Q: What does r2SCAN give for O-site Te in m-hafnia (charge +2, on the O site with 3 Hf at 2.04 to 2.14 Å, atom: Hf with 6 O at 2.02 to 2.44 Å and 1 Te at 2.60 Å, 2.5 Å from the defect)?
A: The ground-state partial charge on hafnium from Bader analysis is 2.46 e and the Hf Bader charge variation ΔQ with respect to the perfect lattice is -0.19 e.

Task: estimate the r2SCAN result for an extra Hf atom in amorphous Ru50Zr50 (relaxed from the largest voids, mean over sites) (remark: a learned potential made the glass).
Answer: Bader charge of Hf at rest 1.10 e, atoms-in-molecules (AIM) volume of Hf at its stable site 15.9 Å^3, magnetic moment of Hf at rest (not at a saddle point) 0 Bohr magnetons and d_NN of Hf at its relaxed site 2.57 Å

Task: estimate the r2SCAN result for Al-site C paired with Al-site Hf in α-aluminum oxide (charge +2, atom: Hf with 6 O at 2.02 to 2.06 Å, part of the defect).
Answer: ground-state partial charge on hafnium from Bader analysis 2.62 e

Q: What does r²SCAN on r²SCAN+rVV10 geometries give for a Hf atom (in C7H11HfN; bonded to N and 5 C, and to 2 O of the surface) of the adsorbed product of the step O-H* + O-Hf(C5H5)(NMe2)2* → (O)2Hf(C5H5)(NMe2)* + HNMe2 (earlier: HfCp(NMe2)3 binds at O-H and loses NMe2 as HNMe2) on hydroxylated hexagonal La2O3(0001) (10.0 OH/nm²) (surface concentration Γ = 0.83 nm⁻²) (remark: one of several forms of this termination; the surface is metastable, as it has a lower form; the product may have lower forms)?
A: The initial-state Bader charge of Hf (no core hole) is 2.32 e.

Task: estimate the r2SCAN result for Hf diffusion via vacancies in Ti2AlN in P63/mmc, hexagonal (on the Al sublattice, in a pair with one Al vacancy).
Answer: Q_Bader(Hf), lowest-energy state -0.08 e, μ(Hf) in the lowest-energy state 0.06 Bohr magnetons, ΔV_rel (ground state) 5.8 Å^3, d_min(Hf-Ti) in the lowest-energy configuration 2.85 Å and d_min(Hf-Al) in the lowest-energy configuration 2.98 Å

Q: What does r²SCAN on r²SCAN+rVV10 geometries give for a Hf atom (in C6H18HfN3; bonded to 3 N, and to 2 O of the surface) of the adsorbed product of the step O-H* + Hf(NMe2)4 → O-Hf(NMe2)3* + HNMe2 on hydroxylated wurtzite ZnO(10-10) with 3.0 on-top OH, 3.0 μ-OH and 3.0 H2O per square nanometre (surface concentration Γ = 0.75 nm⁻²) (remark: the product may have lower forms)?
A: The initial-state Bader charge of Hf (no core hole) is 2.44 e, the q_Bader(Hf) with the core hole (hole charge included) is 2.47 e and the Bader electron gain ΔN of the adsorbate in response to core ionization (overestimates the transferred charge) is 0.24.

Task: estimate the r²SCAN on r²SCAN+rVV10 geometries result for a Hf atom (in C9H24HfN3; bonded to 3 N, and to 2 O of the surface) of reacted Hf(NEtMe)4 (split into C9H24HfN3 (on Mo and O) and C3H8N (on Mo)) on Mo(110), with half a layer of O in threefold hollows (2×1) (coverage 0.55 per nm²) (remark: other products may be lower).
Answer: initial-state Bader charge of Hf (no core hole) 2.39 e, q_Bader(Hf) with the core hole (hole charge included) 2.31 e and Bader electron gain ΔN of the adsorbate in response to core ionization (overestimates the transferred charge) 0.76

Q: What does r2SCAN give for Ti-site Hf in titanium disilicide in Cmcm, orthorhombic?
A: The Hf Bader charge is 1.35 e, the local magnetic moment on Hf is 0 Bohr magnetons, the Ω_rel is 6.1 Å^3, the closest Hf-Si contact is 2.63 Å and the closest Hf-Ti contact is 3.31 Å.

Q: What does r2SCAN give for decohesion at a (111) layer of hafnium atoms substituting for iridium in iridium in Fm-3m, cubic (Hf coverage 3.91 atoms nm⁻² or 1 per 4 primitive 1×1 cells, no net cell charge, cleavage through a 2.22 Å interlayer gap, Hf on the relaxed free surface after separation)?
A: The Hf Bader charge is 1.80 e, the closest Hf-Ir contact is 2.73 Å and the vertical position of Hf with respect to the outermost host atom (positive outward) is 0.26 Å.

Task: estimate the r2SCAN result for hafnium interstitial in amorphous Ru46W28N26 (starting positions at the largest voids, after relaxation, mean over sites) (remark: a learned potential made the glass).
Answer: Bader charge of Hf at rest 1.96 e, atoms-in-molecules (AIM) volume of Hf at its stable site 11.6 Å^3, magnetic moment of Hf at rest (not at a saddle point) 0 Bohr magnetons and d_NN of Hf at its relaxed site 2.16 Å

Q: What does r²SCAN on r²SCAN+rVV10 geometries give for a Hf atom (in C9H17HfN2; bonded to 2 N and 5 C, and to O of the surface) of reacted HfCp(NMe2)3 (split into C9H17HfN2 (on O) and C2H6N (on Sn)) on bare rutile SnO2(110) (coverage 0.78 per nm²) (remark: other products may be lower)?
A: The initial-state Bader charge of Hf (no core hole) is 2.34 e, the q_Bader(Hf) with the core hole (hole charge included) is 2.29 e and the Bader electron gain ΔN of the adsorbate in response to core ionization (overestimates the transferred charge) is 0.32.

Q: What does r2SCAN give for hafnium interstitial in amorphous Ru37Ta37N26 (starting positions at the largest voids, after relaxation, mean over sites) (remark: a learned potential made the glass)?
A: The electrons lost by Hf at the lowest-barrier hop's transition state (Bader analysis) is 1.78 e, the atomic volume of Hf from Bader analysis, saddle point of the easiest hop is 12.5 Å^3, the Hf magnetic moment at the saddle point of the easiest hop is 0 Bohr magnetons and the NN distance of Hf (saddle point, lowest-barrier hop) is 2.09 Å.

Task: estimate the r2SCAN result for Al-site Hf paired with Al-site Sc in wurtzite aluminum nitride (charge +1, atom: Hf with 4 N at 2.01 to 2.04 Å, part of the defect).
Answer: ground-state partial charge on hafnium from Bader analysis 2.22 e

Task: estimate the r2SCAN result for a vacant Hf site paired with a H interstitial defect in zircon-type hafnium orthosilicate (charge -1, atom: Hf with 7 O at 1.97 to 2.22 Å, 3.6 Å from the defect).
Answer: ground-state partial charge on hafnium from Bader analysis 2.71 e and Hf Bader charge variation ΔQ with respect to the perfect lattice -0.03 e

Q: What does r2SCAN give for Hf-site La paired with a H interstitial defect in ordered Hf0.5Zr0.5O2 in Pc, monoclinic (polar orthorhombic phase, Hf and Zr in alternate (001) planes, charge -2, atom: Hf with 7 O at 2.10 to 2.30 Å and 1 H at 2.15 Å, 2.2 Å from the defect)?
A: The ground-state partial charge on hafnium from Bader analysis is 2.61 e and the Hf Bader charge variation ΔQ with respect to the perfect lattice is -0.05 e.